Simulation summary

crystal  space group  system  theory  remark  result
the gas-phase reaction TaI5 + NH3 → TaI4(NH2) + HI  -  -  ωB97M-V  -  magnitude of the transition state's imaginary frequency 784 cm-1; N-H distance in the transition state (breaking bond) 1.555 Å; Ta-I distance in the transition state (breaking bond) 3.463 Å; I-H distance in the transition state (forming bond) 1.754 Å; Ta-N distance in the transition state (forming bond) 2.055 Å
beta-Si3N4  P6_3/m  C–Al defect pair (C_Si–Al_Si), q = -1  r2SCAN  such values missed their lab check  initial-state Si 2p binding-energy shift from the perfect crystal (mean over 2 atoms 3.2 Å from the defect's centre) -0.34 eV; initial-state Si 2p binding-energy shift from the perfect crystal (mean over 2 atoms 3.3 Å from the defect's centre) -0.80 eV; initial-state Si 2p binding-energy shift from the perfect crystal (mean over 2 atoms 3.6 Å from the defect's centre) -0.73 eV; initial-state Si 2p binding-energy shift from the perfect crystal (one atom 4.2 Å from the defect's centre) -0.66 eV; initial-state Si 2p binding-energy shift from the perfect crystal (mean over 2 atoms 4.3 Å from the defect's centre) -0.31 eV
(2×1)-reconstructed Ge(100) surface with each dimer atom capped by a single H  -  etch step (*Ge)2(*GeH)GeH + HF(g) → (*Ge)(*GeH)GeHF + *GeH (HF breaking the Ge-Ge back bond), computational cell spanning 1.28 nm² in the surface plane  HSE06-D3(BJ)//r²SCAN+rVV10  not checked against measurements  adsorption energy before reaction (negative if bound) -0.20 eV; reaction energy (from the separated reactants to the product) 0.53 eV
Si0.5Ge0.5(100) 2×1 with a single Cl bonded to each dimer atom  -  etch step (*Ge)2GeCl2 + H(g) → (*Ge)GeHCl2 + *Ge• (H• breaking the Ge-Ge back bond; once the site has reacted with 1 Cl2), at a site where one Ge atom starts bonded to Cl at 2.14, Cl at 2.25, Ge at 2.43, Ge at 2.53 Å, 1.22 nm² cell  r²SCAN+rVV10  this method missed its lab check on barriers; includes the strain of a crowded layer; no saddle was found; one random arrangement of the alloy; semilocal DFT tends to lower or remove radicals' barriers  activation barrier (from the start of the path) 0.00 eV
RuAl  Pm-3m  suspended (110)-oriented film, 0.63 nm in thickness,, 3 atomic planes, ordered array of 7.9 Cl adatoms per nm² on the upper surface, at 300 K, current flow in the [001] direction, resolved by projecting onto atom-centered spheres  r2SCAN  magnetic here, unlike the bulk, perhaps spuriously; functionals differ widely on its moments; the adsorbed atoms are so close that they probably repel and overlap  share of the ballistic conductance (on the adsorbed Cl) 1.6 %; share of the ballistic conductance (layer 1 from the top, Al/Ru) 29.3 %; share of the ballistic conductance (layer 2 from the top, Al/Ru) 31.9 %; share of the ballistic conductance (layer 3 from the top, Al/Ru) 37.2 %
neutral Sn atom interacting with a neutral Cs atom in vacuum  -  state: lowest found, energy reference: free atoms  scalar-relativistic r²SCAN  not checked against measurements  interaction energy (0.35 Å apart) 9861.3 eV; interaction energy (0.4 Å apart) 6911.7 eV; interaction energy (0.45 Å apart) 4976.3 eV; interaction energy (0.5 Å apart) 3673.6 eV; interaction energy (0.6 Å apart) 2055.5 eV; interaction energy (0.7 Å apart) 1220.4 eV
diamond cubic Si  Fd-3m  substitutional Zn atom (Zn_Si), uncharged, 2 unpaired e⁻  r²SCAN + T-matrix  not checked against measurements; leaves out scattering by the defect's spin or reorientation; rough, as its electronic state depends on the k-points; sensitive to a small gap between the defect's levels  resonant phonon-scattering frequency 2.9 THz
MgO  Fm-3m  interstitial Ar  r²SCAN with HSE06 band edges  the carriers may be the host's own; a lower state may be missing; the host's gap may be too narrow; the carriers probably lie mostly on the host's atoms; the guest may have taken a host atom's site  transition level above valence band (+2/0) 3.17 eV; transition level below conduction band (+2/0) 3.37 eV
amorphous indium gallium oxide with an atomic In:Ga ratio of 1:2  -  O atom (bonded to 1 In and 2 Ga; 3.37 Å from the defect) at an O vacancy holding two H (charge 0; as two H on metals; the missing O was bonded to 1 In and 2 Ga; nearest metals Ga at 1.9 Å, In at 2.4 Å, In at 3.1 Å, Ga at 3.3 Å and Ga at 3.4 Å)  r2SCAN  such values missed their lab check; a learned potential made the glass; includes a lasting rearrangement of the glass  quadrupole coupling C_Q of ¹⁷O -4.26 MHz; field-gradient asymmetry η 0.74
amorphous indium gallium oxide with an atomic In:Ga ratio of 1:1  -  Ga atom (neighbours O at 1.81, 1.83 and 1.83 Å; nearest metal Ga at 2.73 Å; 1.77 Å from the defect) at an O vacancy (charge +1; the missing O was bonded to 1 In and 2 Ga; nearest metals Ga at 1.7 Å, Ga at 1.8 Å, In at 2.5 Å, In at 3.5 Å and In at 3.8 Å)  HSE06 on r²SCAN geometries  not checked against measurements; a learned potential made the glass; this method's Ga and In couplings were 30 to 70% too small in two measured radicals; the isotropic part lacks core polarization; this form is never the stable one in HSE06  isotropic ⁶⁹Ga hyperfine coupling 535 MHz; principal ⁶⁹Ga hyperfine value (smallest in size) 482 MHz; principal ⁶⁹Ga hyperfine value (middle in size) 485 MHz; principal ⁶⁹Ga hyperfine value (largest in size) 638 MHz
the aqueous oxidation of the Si-Si bond of SiF3-SiH3 (a cluster model of silicon) by HO2⁻  -  3 further explicit waters, etchant at 1 mol/L, multistep oxidation  DLPNO-CCSD(T)/CBS//B3LYP-D4 plus ωB97M-V/SMD solvation  this method missed its lab check  Gibbs energy of the reactant complex relative to the separated reactants (25 °C) 20.5 kJ/mol; Gibbs energy of the first intermediate relative to the separated reactants (adduct, 25 °C) 22.8 kJ/mol; Gibbs energy of the second intermediate relative to the separated reactants (adduct, 25 °C) -56.7 kJ/mol; Gibbs energy of the third transition state relative to the separated reactants (Si-O forms and 3 H transfers, 25 °C) 20.5 kJ/mol; Gibbs energy of the third intermediate relative to the separated reactants (adduct, 25 °C) -25.2 kJ/mol; Gibbs energy of the fourth intermediate relative to the separated reactants (adduct, 25 °C) -51.1 kJ/mol
A-La2O3  -  oxygen divacancy (V_O–V_O), charge -3, spin 3/2, on the O site with 4 La at a mean 2.39 Å and the O site with 4 La at a mean 2.39 Å, about C2h symmetry, nucleus: La with 6 O at 2.37 to 2.84 Å, 3.72 Å from the atom with the most spin, mean of 4 alike  HSE06  hardly checked against measurements for such a metal; the ground state is unsure; the orbital term is left out, and may be large; the isotropic part lacks core polarization  principal ¹³⁹La hyperfine value (smallest in size) 5.33 MHz; principal ¹³⁹La hyperfine value (middle in size) 13.2 MHz; principal ¹³⁹La hyperfine value (largest in size) 19.4 MHz
aqueous cleavage of the Si-O bond of Si(OH)2-O in the ring Si(OH)2O(SiH2O)3 (a cluster model of SiO2) by H3PO4  -  with 3 extra explicit water molecules and 1 M etchant, via an associative route  ωB97M-V/SMD//B3LYP-D4  this method missed its lab check  electronic energy of the reactant complex relative to the separated reactants -47.6 kJ/mol; electronic energy of the first transition state relative to the separated reactants (Si-O forms) -18.6 kJ/mol; electronic energy of the first intermediate relative to the separated reactants (adduct) -25.1 kJ/mol; electronic energy of the second transition state relative to the separated reactants (H transfer) -2.4 kJ/mol; electronic energy of the second intermediate relative to the separated reactants (adduct) -15.8 kJ/mol; electronic energy of the third transition state relative to the separated reactants (Si-O breaks) -14.6 kJ/mol
CF3–CF3 bond cleavage in gas-phase C2F6  -  parent molecule: hexafluoroethane  PBE0-D3(BJ)//ωB97X-D3(BJ)  not checked against measurements  bond dissociation energy at 0 K 3.90 eV
neutral Co atom interacting with a neutral Ru atom in vacuum  -  lowest state identified, atoms colliding head-on, vs. initial relative kinetic energy  scalar-relativistic CCSD(T)  not checked against measurements  distance of closest approach (at 30 eV) 1.232 Å; distance of closest approach (at 1000 eV) 0.601 Å; distance of closest approach (at 3000 eV) 0.4253 Å
amorphous SiO2 with 4.1×10¹⁴ OH/cm²  -  inhibitor layer of pyrrole (bound by pyrrole + OH* → C4H4N* + H2O), cell footprint 1.45 nm²  rev-vdW-DF2//r²SCAN+rVV10  r2SCAN+rVV10 missed its lab check on layers' densities and losses; one patch of a glass that a learned potential made; the slab has a lower form; this layer may not form  reaction energy per added molecule (from 0 to 0.7 per nm²) 0.31 eV; reaction energy per added molecule (from 0.7 to 1.4 per nm²) 0.39 eV; reaction energy per added molecule (from 1.4 to 2.1 per nm²) 0.59 eV
2H-WSe2  -  Ge substitutional on W (Ge_W)  r²SCAN+rVV10  this charge state isn't settled  distance from the Ge atom to its nearest neighbour, Se (charge 0) 2.45 Å; displacement of the Ge atom from the lattice site (charge 0) 0.65 Å
rutile TiO2 with 4 interstitial H and 1 Ti vacancy in 8 formula units  -  lowest-energy arrangement identified, zero stress, space group P1, ideal rutile cell setting with a ≤ b  LDA  not checked against measurements  lattice constant a 4.569 Å; lattice constant b 4.600 Å; lattice constant c 2.919 Å; volume per formula unit 30.66 Å³; largest deviation of a cell angle from 90° 1.2 degrees
T-phase (P42/nmc) HfO2 (101) film with 5 layers of metal ions and vacuum on both sides  -  planes indexed using lattice constants 3.6, 3.6, 5.2 Å, after adsorption of 3 HCl on each face of the 45 Å² cell  LDA on r²SCAN+rVV10 geometries  not checked against measurements  energy of the crystal that it was cut from relative to the bulk monoclinic (P21/c) phase 114.6 meV per cation
amorphous TiO2 with 4.1×10¹⁴ OH/cm²  -  reaction C4H9S* + H* → BuSH at a full inhibitor layer of butanethiol (bound by BuSH + OH* → C4H9S* + H2O; 2.7 per nm²), cell footprint 1.46 nm²  ωB97M-V//r²SCAN+rVV10  r2SCAN+rVV10 missed its lab check on layers' densities and losses; a higher saddle may lie on the way; one patch of a glass that a learned potential made; the reference surface relaxed to a lower form  activation barrier 1.07 eV
tetragonal rutile SnO2  -  Ta–Al defect pair (Ta_Sn–Al_Sn), charge 0, atom: Al with 6 O at 1.91 to 2.08 Å, part of the defect  PBEsol ΔSCF on r²SCAN geometries  such values missed their lab check, which had only other elements  core-level Al 2p binding-energy shift (relative to Al on Sn's site at charge -1) 0.70 eV
ordered Hf0.5Zr0.5O2  Pc  Pt substitutional on Hf (Pt_Hf), overall spin moment 0 μB when the defect charge is -2, 1 μB when it is -3, metastable arrangement when it is -2  HSE06  it has rearranged away from the named sites; one charge is never the lowest (negative U)  transition level above valence band (-2/-3) 4.14 eV; transition level below conduction band (-2/-3) 1.48 eV
gaseous CoF2Cl  -  name: chlorodifluorocobalt  r²SCAN-D4//ωB97X-D3(BJ)  not checked against measurements; a ground state's spin is unsure  adiabatic ionization energy 11.93 eV
amorphous In-Ga-Zn oxide (In:Ga:Zn = 1:3:2)  -  O atom (bonded to 2 Ga and 2 Zn; 3.79 Å from the defect) at an O vacancy holding one H (charge -1; as H on metal; the missing O was bonded to 2 In, 1 Ga and 1 Zn; nearest metals In at 2.0 Å, In at 2.2 Å, Ga at 2.2 Å, Zn at 2.3 Å and Ga at 3.5 Å)  r2SCAN  not checked against measurements; a learned potential made the glass; metals trap two of the electrons, and in HSE06 such forms are almost never as stable as charge +1; without the cell's charged background, about 0.2 eV higher per unit of positive charge; with the core hole its sign may differ  initial-state O 1s binding-energy shift (relative to its element's mean in the defect-free film) 0.35 eV; initial-state O 1s binding-energy shift (relative to the same atom without the defect) 0.07 eV